Computed values

β-SnF2 [P212121] | rev-vdW-DF2 | computed Eg 3.4 eV
Ba1 Cd2 Ge2 [I4/mmm] | r2SCAN | intraband plasma energy at the r2SCAN level 3.14 eV | line resistivity at 8 nm linewidth and 300 K (square cross-section, r2SCAN) 92.9 μΩ·cm | Ziman resistivity ρe-ph at T = 77 K (r²SCAN) 11.52 μΩ·cm | r2SCAN phonon-limited TCR at 300 K 0.34 % per K | Drude relaxation time at 300 K 9.4 fs | maximum-to-minimum directional resistivity ratio from the r²SCAN functional 1.18